We ran DD-r²SCAN on a complex of a Ti atom occupying a Hf lattice site and a F atom occupying an O lattice site (Ti(Hf)–F(O)) in monoclinic HfO₂ (in its lowest form at each charge) (remark: the supercell may bias an open shell's anisotropy; not checked against measurements) and found that its slope of the formation energy with tensile biaxial strain in the (001) plane (charge 0) is 41 meV/% and its slope of the formation energy with tensile strain under uniaxial stress along [100] (charge 0) is -3 meV/%.
When an As atom occupying an O lattice site (As(O)) in α-quartz SiO₂ (space group No. 154) (in its lowest form at each charge) is calculated with DD-r²SCAN (remark: the supercell may bias an open shell's anisotropy; not checked against measurements), the slope of the formation energy with tensile biaxial strain in the (001) plane (charge 0) is -143 meV/%, the slope of the formation energy with tensile strain under uniaxial stress along [100] (charge 0, minimum over orientations) is -108 meV/% and the slope of the formation energy with tensile strain under uniaxial stress along [100] (charge 0, maximum over orientations) is -36 meV/%.
We ran HSE on a Ru atom occupying an In lattice site (Ru(In)) in bixbyite In₂O₃ (space group No. 206) (in its lowest form at each charge) (remark: the supercell may bias an open shell's anisotropy; not checked against measurements) and found that its slope of the formation energy with tensile biaxial strain in the (001) plane (charge +2, Fermi level at the valence band top) is 48 meV/%, its slope of the formation energy with tensile strain under uniaxial stress along [110] (charge +2, Fermi level at the valence band top, minimum over orientations) is -4 meV/% and its slope of the formation energy with tensile strain under uniaxial stress along [110] (charge +2, Fermi level at the valence band top, maximum over orientations) is 37 meV/%.
When In on Ga's site next to a vacancy of Ga in beta-Ga2O3 (space group C2/m) (in its lowest form at each charge) is calculated with HSE (remark: the supercell may bias an open shell's anisotropy; not checked against measurements), the slope of the formation energy with tensile biaxial strain in the (001) plane (charge -1, Fermi level at the valence band top) is -2 meV/% and the slope of the formation energy with tensile strain under uniaxial stress along [100] (charge -1, Fermi level at the valence band top) is -30 meV/%.
We ran r²SCAN on a C atom occupying an O lattice site (C(O)) in monoclinic ZrO₂ (in its lowest form at each charge) (remark: the supercell may bias an open shell's anisotropy; not checked against measurements) and found that its slope of the formation energy with tensile biaxial strain in the (001) plane (charge +3, Fermi level at the valence band top) is -40 meV/% and its slope of the formation energy with tensile strain under uniaxial stress along [100] (charge +3, Fermi level at the valence band top) is 70 meV/%.